First-principles data

formula  case  theory  result
gaseous Sr(C12H26O6)(hfac)2 (C12H26O6 has SMILES COCCOCCOCCOCCOCCOC)  from the crystal with space group C2/c, 4 formula units per primitive cell, hypothetical packing copied from the Ba analogue  rev-vdW-DF2  total dipole moment μ_tot 0.52 D; mean Sr-O bond length 2.689 angstrom
gaseous RhH(hfac)(CH3)(CO)2  hfac: hexafluoroacetylacetonate  ωB97X-D3(BJ)  μ_tot 2.56 D
gaseous SiH2(N(CH3)2)(NHC(CH3)3)  -  ωB97X-D3(BJ)  μ_tot 1.28 D
gaseous Ti(N(CH3)2)Cl2I  -  ωB97X-D3(BJ)  μ_tot 4.38 D